formula  system  method  remark  free-energy increase ΔG at 25 °C between the two states identified by ωB97M-V as setting the barrier [kJ mol⁻¹]
Al–N bond scission in aqueous Al(OH)$_{2}$(H$_{2}$O)-NHAl(OH)$_{2}$(H$_{2}$O), a molecular model of AlN, by H2O with the aid of NH$_{3}$  1 M etchant, +3 explicit H2O, hydrolytic cleavage  B3LYP-D4/C-PCM  this method missed its lab check; the metal has fewer neighbors than in many solids, so may react far more easily than its film; the metal may hold too few waters; ωB97M-V's barriers on metals are below measured ones; forms with a further bridge, which can be much lower, were left out  54.6
the aqueous cleavage of the Si-N bond of Si(NH2)2(OH)-NHSiH3 (a cluster model of silicon nitride) by H3PO4  4 further explicit waters, etchant at 1 mol/L, associative path  B3LYP-D4/C-PCM  this method missed its lab check; probably overstates the barrier, as another protonated group would leave first; ωB97M-V's Si-N barriers are far below those from measured etch rates  43.9
H$_{3}$O⁺-assisted hydrolysis of Al(OH)$_{2}$(H$_{2}$O)–PH$_{2}$ (a cluster mimicking AlP) at the Al–P bond in water  1 M etchant, +3 explicit H2O, hydrolytic cleavage  B3LYP-D4/C-PCM  this method missed its lab check; the metal has fewer neighbors than in many solids, so may react far more easily than its film; the metal may hold too few waters; ωB97M-V's barriers on metals are below measured ones  30.1
rupture of the Si–O linkage of SiF$_{3}$-OH by H$_{3}$PO$_{4}$ acting together with H$_{3}$O⁺ in water  3 additional explicit water molecules, 1 M preassociated etchant, associative pathway  B3LYP-D4/C-PCM  this method missed its lab check  34.7
the aqueous cleavage of the In-O bond of In(OH)2(H2O)-OZn(OH)(H2O)2 (a cluster model of an oxide of In, Ga, Zn or Sn, such as IGZO or ITO) by acid hydrolysis with H3O⁺  3 further explicit waters, etchant at 1 mol/L, hydrolysis  B3LYP-D4/C-PCM  this method missed its lab check; the metal has fewer neighbors than in many solids, so may react far more easily than its film; the metal may hold too few waters; ωB97M-V's barriers on metals are below measured ones; forms with a further bridge, which can be much lower, were left out  33.8
the aqueous cleavage of the Si-O bond of Si(OH)F2-OSi(OH)3 (a cluster model of SiO2) by HF with H3PO4  3 further explicit waters, etchant at 1 mol/L, its parts already together, associative path  B3LYP-D4/C-PCM  this method missed its lab check  29.7
aqueous cleavage of the Si-Si bond of Si(OH)$_{2}$-Si on an edge of a ten-atom silicon cage capped with H, as on a (100) face (a cluster model of silicon), by water (helped by NH$_{3}$)  extra explicit waters: 3, etchant: 1 M, mechanism: associative  B3LYP-D4/C-PCM  this method missed its lab check  65.3
aqueous cleavage of the Si-Si bond of SiF3-SiH2CH3 (a cluster model of carbon-doped silicon) by water  +3 explicit H2O, pure H2O, associative  B3LYP-D4/C-PCM  this method missed its lab check; a lower path may exist  150.7
Ge–Ge bond oxidation in GeH$_{2}$(GeH$_{3}$)-GeH$_{3}$ (a germanium cluster model) by H$_{2}$O$_{2}$ in aqueous solution  microsolvated by 4 additional waters, 1 mol/L etchant, concerted oxidation  B3LYP-D4/C-PCM  this method missed its lab check; ωB97M-V's barriers for Ge and SiGe are far above those from measured etch rates  154.7
the aqueous cleavage of the Si-C bond of Si(OH)-CH2 at a corner of the cage Si4(CH2)6, whose other corners bear H (a cluster model of SiC) by OH⁻  3 further explicit waters, etchant at 1 mol/L, associative path  B3LYP-D4/C-PCM  this method missed its lab check  143.5
Zr-O bond-breaking reaction in aqueous etching of Zr silicate by the F⁻ ion (cluster model ZrF$_{3}$-OSi(OH)$_{3}$)  with 3 extra explicit water molecules and 1 M etchant, route where the new group first attaches to the metal  B3LYP-D4/C-PCM  this method missed its lab check; rough, as its top isn't a saddle; the metal has fewer neighbors than in many solids, so may react far more easily than its film; the metal may hold too few waters; ωB97M-V's barriers on metals are below measured ones; forms with a further bridge, which can be much lower, were left out  54.1
H$_{2}$SO$_{5}$ oxidation of the Si–H bond in Si(OSiH$_{3}$)(SiH$_{3}$)$_{2}$-H in water (cluster model of native oxide on Si)  one-step oxidation mechanism, with 3 additional explicit waters, etchant as a preformed complex at 1 M  B3LYP-D4/C-PCM  this method missed its lab check  124.7